Simulation summary

- MgMo2O4 [Fd-3m]: a search for hops corrected in HSE06 (with a learned potential, which alone relaxed some or all structures) (remark: here with no correction for the supercell's size) O vacancy migration barrier along the lowest-energy path (HSE06) 1.70 eV
- CuTaO3 [C2/m]: a search for hops corrected in HSE06 (with a learned potential, which alone relaxed some or all structures) (remark: here with no correction for the supercell's size) O vacancy migration barrier along the lowest-energy path (HSE06) 1.43 eV
- wolframite-type ScNbO4 [P2/c]: a search for hops corrected in HSE06 (with a learned potential, which alone relaxed some or all structures) (remark: here with no correction for the supercell's size) O vacancy migration barrier along the lowest-energy path (HSE06) 1.05 eV
- Sr3CaMn3TiO12 [Pma2]: HSE06 (on a learned potential's structures, which DFT didn't relax again where its forces were small, with any size correction from that potential's own relaxations, and in HSE06's lattice) (remark: here with no correction for the supercell's size) O vacancy migration barrier along the lowest-energy path (HSE06) 0.61 eV
- Tm4Zr3O12 [P-1]: a search for hops corrected in HSE06 (with a learned potential, which alone relaxed some or all structures) (remark: here with no correction for the supercell's size) O vacancy migration barrier along the lowest-energy path (HSE06) 0.82 eV
- double perovskite strontium copper tellurate: a search for hops corrected in HSE06 (with a learned potential, which alone relaxed some or all structures) O vacancy migration barrier along the lowest-energy path (HSE06) 1.53 eV
- rhombohedral PbNb2O6 [R3m]: a search for hops corrected in HSE06 (with a learned potential, which alone relaxed some or all structures) (remark: here with no correction for the supercell's size) O vacancy migration barrier along the lowest-energy path (HSE06) 1.38 eV